compound  space group  case  theory  first-inflection energy of the boron K absorption edge with the HSE06 hybrid functional [eV]  photon energy of the first B K-edge NEXAFS peak at the HSE06 level [eV]  X-ray absorption cross-section at the first maximum of the boron K edge calculated with HSE06 [Mb]  HSE06 B K-edge XANES main peak position [eV]
BaBOF3  P21/c  element: B, hole: whole  HSE06, with a whole hole  196.8  197.2  10.533  197.2